First-principles data

According to DFT-PBEsol, a neutral Zn vacancy (site 3 of 3) in ordered Mg0.4Zn0.6S0.8Se0.2 [R3m] (simulation box of 40 atoms) (remark: doubtful: the moment doesn't fit the electron count, so bands are partly filled on this k-mesh) has a total magnetic moment per cell of 1.558 Bohr magnetons and a largest local magnetic moment (spin contribution) of 0.194 Bohr magnetons.
At the DFT-r2SCAN level, a neutral Al vacancy in ordered Ga1.5Al0.5O3 [Cm] (simulation box of 40 atoms) shows a total magnetic moment per cell of 3 Bohr magnetons and a largest local magnetic moment (spin contribution) of 0.607 Bohr magnetons.
According to DFT-PBEsol, a neutral N vacancy (site 2 of 4) in Si2GeN4 [P21/m] (28-atom cell) (remark: doubtful) has a total magnetic moment per cell of 0.381 Bohr magnetons and a largest local magnetic moment (spin contribution) of 0.081 Bohr magnetons.
According to DFT-PBE, an O-for-N substitution (site 1 of 2) in β-trisilicon tetranitride (site fraction 1/16) (remark: doubtful) has a total magnetic moment per cell of 0.108 Bohr magnetons and a largest local magnetic moment (spin contribution) of 0.011 Bohr magnetons.
According to PBE+D3(BJ), a neutral Ga vacancy (site 1 of 3) in ordered In0.25Ga0.75S [P3m1] (simulation box of 32 atoms) (remark: doubtful: the moment doesn't fit the electron count, so bands are partly filled on this k-mesh) has a total magnetic moment per cell of 0.522 Bohr magnetons and a largest local magnetic moment (spin contribution) of 0.047 Bohr magnetons.
According to r2SCAN+rVV10, a Li-for-Zn substitution in ZnMg2O3 [P2/m] (site fraction 1/8) has a total magnetic moment per cell of 1 Bohr magnetons and a largest local magnetic moment (spin contribution) of 0.085 Bohr magnetons.
At the DFT-r2SCAN level, neutral antisite Al on the Ru sublattice in Al2Ru [I4/mmm] (simulation box of 27 atoms) (remark: doubtful) shows a total magnetic moment per cell of 0.257 Bohr magnetons and a largest local magnetic moment (spin contribution) of 0.052 Bohr magnetons.
According to PBE+D3, a neutral Al vacancy (3-fold site) in La3Al3N2O6 [Cm] (28-atom cell) has a total magnetic moment per cell of 1 Bohr magnetons and a largest local magnetic moment (spin contribution) of 0.350 Bohr magnetons.
According to HSE03, Pb substituting for In (site 1 of 2) in InGa2N3 [P3m1] (1 in 6) (remark: doubtful) has a total magnetic moment per cell of 0.500 Bohr magnetons and a largest local magnetic moment (spin contribution) of 0.084 Bohr magnetons.
At the DFT-PBE level, a neutral Na vacancy in MnLi2Na4Cl8 [I4/mmm] (simulation box of 30 atoms) shows a total magnetic moment per cell of 9 Bohr magnetons and a largest local magnetic moment (spin contribution) of 3.919 Bohr magnetons.
At the DFT-PBE level, In substituting for Zn (site 3 of 4) in MgZn2S3 [R3m] (1 in 16) (remark: doubtful: the moment doesn't fit the electron count, so bands are partly filled on this k-mesh) shows a total magnetic moment per cell of 0.736 Bohr magnetons and a largest local magnetic moment (spin contribution) of 0.130 Bohr magnetons.
According to DFT-PBEsol, a Cd-for-In substitution (site 2 of 2) in ordered InGa0.5Al0.5O3 [R3] (site fraction 1/8) (remark: doubtful) has a total magnetic moment per cell of 1 Bohr magnetons.
According to DFT-HSE06, a F-for-O substitution (2-fold site) in VInO3 [R32] (16.7% F-doped) has a total magnetic moment per cell of 5 Bohr magnetons and a largest local magnetic moment (spin contribution) of 1.857 Bohr magnetons.
According to DFT-PBEsol, a substitutional N impurity in a sheet of carbon (site fraction 1/32) (remark: doubtful) has a total magnetic moment per cell of 0.500 Bohr magnetons.
At the B3LYP level, Bi substituting for Mo (next to 6 Se) in W2Mo2Se7Te [P3m1] (1 in 6) (remark: doubtful) shows a total magnetic moment per cell of 0.000 Bohr magnetons and a largest local magnetic moment (spin contribution) of 0.000 Bohr magnetons.
At the DFT-PBEsol level, a Ge-for-Sb substitution in hexagonal trisodium antimonide [P63/mmc] (site fraction 1/6) shows a total magnetic moment per cell of 1 Bohr magnetons and a largest local magnetic moment (spin contribution) of 0.211 Bohr magnetons.
At the PBE+D3 level, a neutral Si vacancy (site 2 of 2) in ordered Ge0.25Si0.75O2 [C2] (simulation box of 24 atoms) shows a total magnetic moment per cell of 4 Bohr magnetons and a largest local magnetic moment (spin contribution) of 0.914 Bohr magnetons.
According to r2SCAN+rVV10, an Al-for-Sn substitution in tin(IV) sulfide [I41/amd] (site fraction 1/8) has a total magnetic moment per cell of 1 Bohr magnetons and a largest local magnetic moment (spin contribution) of 0.085 Bohr magnetons.
According to DFT-PBEsol, a neutral Cl vacancy (5-fold site) in MnNa2Cl4 [Pbam] (simulation box of 28 atoms) has a total magnetic moment per cell of 19 Bohr magnetons and a largest local magnetic moment (spin contribution) of 4.171 Bohr magnetons.
At the DFT-PBE level, an Al-for-Ge substitution in Li4GeS3O [Cmc21] (site fraction 1/4) (remark: doubtful) shows a total magnetic moment per cell of 0.166 Bohr magnetons and a largest local magnetic moment (spin contribution) of 0.019 Bohr magnetons.
At the DFT-PBEsol level, a neutral Si vacancy in chromium disilicide [P6422] (simulation box of 27 atoms) (remark: doubtful: the moment doesn't fit the electron count, so bands are partly filled on this k-mesh) shows a total magnetic moment per cell of 3.003 Bohr magnetons and a largest local magnetic moment (spin contribution) of 0.611 Bohr magnetons.
At the DFT-PBEsol level, a C-for-N substitution (next to 3 Ge) in Hf3Ge3N8 [R3] (site fraction 1/16) shows a total magnetic moment per cell of 1 Bohr magnetons and a largest local magnetic moment (spin contribution) of 0.256 Bohr magnetons.
At the DFT-PBE level, a Cl-for-O substitution in zirconium oxide [P42/nmc] (site fraction 1/16) shows a total magnetic moment per cell of 1 Bohr magnetons and a largest local magnetic moment (spin contribution) of 0.504 Bohr magnetons.
According to revPBE, an Al-for-Si substitution (6-fold site) in ordered Ge1.5Si1.5N4 [Imm2] (site fraction 1/6) (remark: doubtful: the moment doesn't fit the electron count, so bands are partly filled on this k-mesh) has a total magnetic moment per cell of 0.812 Bohr magnetons and a largest local magnetic moment (spin contribution) of 0.033 Bohr magnetons.